Calculated properties

We ran B3LYP-D4/C-PCM on the first transition state in the aqueous cleavage of the Si-O bond of C6H18O3Si3 (SMILES C[Si]1(C)O[Si](C)(C)[O:2][Si:1](C)(C)O1, between its mapped atoms) by OH⁻ (3 further explicit waters, etchant at 1 mol/L, associative path; at this point: Si-O forms) and found that its Si-O bond distance (bond to the leaving group) is 1.666 angstrom, its magnitude of the unstable-mode frequency is 119 cm-1, its Si-O distance (forming bond) is 2.422 angstrom and its angle θ between the incipient bond and the bond to the leaving group (LG) is 77 deg.
We ran transition-state theory on optB88-vdW//r²SCAN+rVV10 on bis(ethylcyclopentadienyl)ruthenium adsorbed on a full inhibitor layer of aniline (bound by aniline → C6H6N* + ½ H2; 2.0 per nm²) on bare cobalt(0001) (1.47 nm² cell) (remark: not checked against measurements; the inhibitors move aside, over an unknown barrier; with estimated vibrations) and found that its Arrhenius E_des for intact molecular desorption at 250 °C is 1.18 eV, its log10 of the molecular desorption rate constant in s⁻¹ at 150 °C is 4.2, its log10 of the molecular desorption rate constant in s⁻¹ at 250 °C is 6.9 and its log10 of the molecular desorption rate constant in s⁻¹ at 350 °C is 8.7.
When outward N diffusion at Rh(111) (1.8 N atoms/nm², from its most stable site 2.15 to 4.3 Å deep to that up to 2.15 Å deep) is calculated with r²SCAN+rVV10 on rescaled rev-vdW-DF2 geometries (remark: the slab may have a lower magnetic state), the overall energy barrier without zero-point correction is 1.82 eV.
We ran HSE06 on r²SCAN geometries on an O atom (bonded to 1 In and 3 Zn; 3.60 Å from the defect) at an O vacancy holding one H (charge -1; as H on metal; the missing O was bonded to 1 In and 3 Zn; nearest metals Zn at 1.5 Å, Zn at 2.0 Å, Zn at 2.1 Å, In at 2.1 Å and In at 3.5 Å) in amorphous InZnO_x (In/Zn = 1/3) (remark: such values missed their lab check; a learned potential made the glass; it may ionize in a larger cell; metals trap two of the electrons, and in HSE06 such forms are almost never as stable as charge +1) and found that its ¹⁷O QCC (C_Q) is 2.33 MHz.
We ran scalar-relativistic CCSD(T) on the isolated neutral K–Kr diatomic system (lowest electronic state found, head-on collision, by centre-of-mass energy) (remark: not checked against measurements) and found that its distance of closest approach at 1000 eV is 0.542 angstrom.
When the reaction Ru(cymene)(chd) → RuC16H20* + H* + H* (in which further bonds part too; Ru(cymene)(chd) = (1,3-cyclohexadiene)(p-cymene)ruthenium) on bare tungsten(110) (1.13 nm² cell, gas at 10 Pa) is calculated with transition-state theory on r²SCAN+rVV10 (remark: this method missed its lab check on sticking probabilities; from a constrained structure, not a true saddle; with estimated vibrations), the decadic logarithm of the reaction probability per incident molecule at 250 °C is 0.0.
We ran RPBE on rescaled r²SCAN geometries on the O_i defect in cubic AlNi [Pm-3m] (under 1 bar of O2, if no compound forms) (remark: not checked against measurements; beyond the dilute limit, so only a formal value) and found that its log10 of the equilibrium concentration of dissolved O in atoms per host atom at 100 °C is -0.7 and its log10 of the equilibrium concentration of dissolved O in atoms per host atom at 400 °C is -1.8.
When the gas-phase dissociative electron attachment e⁻ + Hf(OMe)2 → Hf(OMe) + OCH3⁻ is calculated with PBE0-D3(BJ)//ωB97X-D3(BJ) (remark: not checked against measurements), the thermodynamic threshold energy at 0 K is 3.59 eV.
We ran ωB97M(2)//PBE0-D3(BJ) on the gas-phase reaction Cu(hfac)(C2H4) → Cu(hfac) + C2H4 (hfac: hexafluoroacetylacetonato) (remark: this method missed its lab check) and found that its bond dissociation energy at 298 K (as an enthalpy) is 179.3 kJ mol⁻¹.
We ran scalar-relativistic Hartree-Fock on the isolated neutral La–Hg diatomic system (lowest electronic state found, spin-unrestricted) (remark: unlike r2SCAN's) and found that its net number of unpaired electrons at 1.5 Å is 3 and its net number of unpaired electrons at 1.6 Å is 3.
When a-In-Ga-Zn-O (In:Ga:Zn = 1:3:2) containing an H_i defect (mean over samples) is calculated with HISS (remark: a learned potential made the glass; not checked against measurements), the charge transition level ε(+1/-1) below the CBM using the lowest-energy site of each charge state (-1 state restricted to the hydride) is -0.22 eV.
When As on Al's site in GaAl7N8 [Cm] (an ordered alloy, on the 2a site with 4 N neighbours at a mean 1.90 Å) is calculated with DD-RSH-CAM (remark: a further charge may be stable), the most positive stable charge is 2 e and the lowest stable charge state is -2 e.
When initially clean Ge(100)-p(2×2) with buckled dimers after adsorption of 1.6 HF molecules per nm² (1.28 nm² cell) is calculated with r²SCAN+rVV10, the number of back bonds broken in the simulation cell is 0.0.
We ran DFT (LDA) on zinc blende Ga0.75Sc0.25N with B on 12.5% of the cation sites (stress-free, one quasi-random Ga30Sc12B6N48 cell) (remark: not checked against measurements) and found that its cell parameter a is 4.453 angstrom.
When V_O defect in amorphous In-Zn oxide, In/Zn = 1/1 (162-atom sample no. 1, Fermi level at the conduction band minimum, against ½O2) is calculated with DD-PBE0 (remark: a learned potential made the glass; not checked against measurements; corrected for the glass's own relaxation), the formation energy at the most stable site in charge state +2 is 2.30 eV.
When NH adsorbed on β-Si3N4(0001) with 6.0 NH2 and 6.0 NH per nm² (coverage 0.67 per nm², intact) is calculated with RPBE-D3//r²SCAN+rVV10 (remark: not checked against measurements; at best metastable, as a reacted form is lower in r2SCAN+rVV10), the energy of adsorption, negative when adsorption is favorable is -1.32 eV.